{"compound": "wurtzite zinc oxide", "system": "pair made of copper on the zinc site and a zinc vacancy defect, charge -1, spin 1, about Cs symmetry, nucleus: Zn with 4 O at 1.95 to 2.03 Å, 3.22 Å from the atom with the most spin, mean of 2 alike", "method": "HSE06 hybrid DFT", "⁶⁷Zn quadrupolar coupling constant C_Q [MHz]": 10.3, "asymmetry parameter η": 0.63, "site spin magnetisation (Voronoi-cell integration) [electrons]": 0.004, "s-orbital spin population in the atom's PAW sphere [electrons]": -0.001, "integrated d spin density inside the atomic PAW sphere [electrons]": 0.006}